Q: What does harmonic transition-state theory on RPBE//rev-vdW-DF2 give for the reaction Al(Me-amd)(C2H5)2* → Al(Me-amd)(C2H5)* + C2H5* on Al/Ni-terminated NiAl(110) (Me-amd: N,N'-dimethylacetamidinate)?
A: The log10 of the backward rate constant in site⁻¹ s⁻¹ at 300 °C and unit coverages is 6.2 and the log10 of the fraction of gas-phase collisions with the surface that lead to reaction at 300 °C is -15.7.

Q: What does RPBE//r2SCAN+rVV10 give for the reaction Ru(tmm)(CO)3 → Ru(CO)3* + tmm* (Ru(tmm)(CO)3 = tricarbonyl(trimethylenemethane)ruthenium) on bare W(110) slab (slab cell with a surface area of 1.13 nm²) (remark: r2SCAN+rVV10 missed its lab check on barriers; a higher saddle may lie on the way; the adsorbed molecule has a nearly broken bond)?
A: The activation barrier from the adsorbed state is 0.90 eV.

Task: estimate the r2SCAN+rVV10 result for the reaction O-H* + hexyne → O-(hexyne·H)* (hexyne = 3-hexyne) on monoclinic ZrO₂(1̄11), hydroxylated (4.5 bridging OH per nm²) (slab cell with a surface area of 1.33 nm²).
Answer: lower bound on the saddle-point imaginary frequency 255 cm^-1 and zero-point vibrational energy (ZPVE) correction to the transition-state energy vs separated reactants 0.00 eV

Task: estimate the r2SCAN+rVV10//rev-vdW-DF2 result for SiH₃SiH₂(ads) on Mo₃Si(110) with Si termination (remark: the same calculation in rev-vdW-DF2 missed its lab check; an adsorbate has partly split).
Answer: ΔE_form (ref. SiH₄(g) and H₂(g)) -2.07 eV

Task: estimate the r2SCAN with HSE06 band edges result for interstitial Mo in ferroelectric LiTaO3 [R3c] (in the growth that favours it most, with chemical potentials relative to the elements of 0 eV for Mo) (remark: a lower state may be missing; an unsure finite-size correction; the guest may have taken a host atom's site; not checked against measurements).
Answer: formation energy (charge +6, Fermi level at VBM) -17.06 eV, formation energy (charge +5, Fermi level at VBM) -14.66 eV, formation energy (charge +4, Fermi level at VBM) -11.93 eV and formation energy for EF in the middle of the band gap -1.07 eV

Task: estimate the rev-vdW-DF2 result for CH₃C(C)C(CH₃)O(ads) → CH₃C(C)C(CH₂)O(ads) + H(ads) on the Ru(0001) surface.
Answer: C-H bond length in the transition state (breaking bond) 1.44 Å, TS imaginary mode frequency with a frozen slab (absolute value) 812 cm^-1, q_ads(TS), net Bader charge -0.97 e and ΔE_ZPE‡ for the forward reaction -0.17 eV

Q: What does r2SCAN+rVV10 give for a freestanding (101)-oriented tetragonal Hf₀.₅Zr₀.₅O₂ (P42/nmc) thin film with a thickness of 3 cation layers (indices based on a 3.6 × 3.6 × 5.2 Å unit cell, layered Hf/Zr ordering, 4 adsorbed H₂O per face, 45 Å² surface cell) (remark: not checked against measurements; it may have no barrier to the lower form; sensitive to the arrangement of H; only metastable)?
A: The average cation Bader charge in cation layer 1 (counted from the surface with the higher vacuum level) is 2.68 e, the average cation Bader charge in cation layer 2 (counted from the surface with the higher vacuum level) is 2.68 e and the average cation Bader charge in cation layer 3 (counted from the surface with the higher vacuum level) is 2.68 e.

Q: What does r2SCAN-D4//ωB97X-D3(BJ) give for the gas-phase dissociative electron attachment e⁻ + WSCl2 → WSCl + Cl⁻ (remark: not checked against measurements; a ground state's spin is unsure)?
A: The 0 K thermochemical threshold energy is 1.06 eV.

Task: estimate the r2SCAN+rVV10//rev-vdW-DF2 result for Mo(PF₂)(PF₃)* → Mo(PF₂)* + PF₃* on Mo(110) (remark: the same calculation in rev-vdW-DF2 missed its lab check; no saddle was found on the path).
Answer: top of the proposed energy profile, referenced to the adsorbed reactant 0.54 eV

Q: What does LC-ωPBE-D3(BJ)/SMD//B3LYP-D4 give for the reaction of liquid water with Si(GeH₃)₃-H (a cluster model of SiGe) that breaks the Si-H bond (in neat water with 3 additional explicit waters, associative route) (remark: this method missed its lab check)?
A: The ΔG(separated reactants → reactant complex) at 25 °C is 19.9 kJ/mol, the Gibbs energy of the addition intermediate at 25 °C measured from the isolated reactants is 125.3 kJ/mol, the relative Gibbs free energy of transition state 2 at 25 °C (Si–H bond cleavage plus 2 H transfers, separated reactants = 0) is 145.9 kJ/mol and the Gibbs free energy of the product complex relative to the separated reactants at 25 °C is -22.8 kJ/mol.

Task: estimate the scalar-relativistic r2SCAN result for the Li–Sr pair (neutral atoms, isolated) (lowest electronic state found, unrestricted calculation).
Answer: mean-square total spin ⟨S²⟩ at a distance of 2.4 Å 0.99, mean-square total spin ⟨S²⟩ at a distance of 2.6 Å 1.00, mean-square total spin ⟨S²⟩ at a distance of 2.8 Å 0.78 and mean-square total spin ⟨S²⟩ at a distance of 3 Å 0.78

Task: estimate the LAK with a full core hole on r2SCAN geometries result for an O atom (of a hydroxyl; neighbours Zn at 2.02 Å (which has 4 O), In at 2.23 Å (6 O), In at 2.50 Å (6 O); H at 0.993 Å; 0.99 Å from the defect) at interstitial H (charge +1; as a hydroxyl; nearest metals Zn at 2.1 Å, Zn at 2.4 Å, In at 2.6 Å, In at 2.7 Å and Zn at 2.7 Å) in In-Zn-O in the amorphous phase (In:Zn at. ratio 1:3) (remark: such values missed their lab check; a learned potential made the glass; includes a lasting rearrangement of the glass).
Answer: O K-edge XANES onset shift (same atom, with defect minus without) 1.26 eV and change in oxygen K-edge X-ray absorption centroid energy from that of the same atom without the defect 0.78 eV